Calculated properties

r2SCAN+rVV10 run on single Cu adatom on the Ta_0.75Pt_0.25 top layer of Ta(110) (remark: the added element's arrangement is assumed) finished: closest Pt separation at the energetically most favourable adsorption site = 2.52 Å, height h at the preferred adsorption site, above the top atom of the clean surface = 1.65 Å, q_Bader at the most stable adsorption site = -0.31 e, adatom local spin magnetic moment, magnitude, by Hirshfeld analysis at the energetically most favorable site = 0.00 μ_B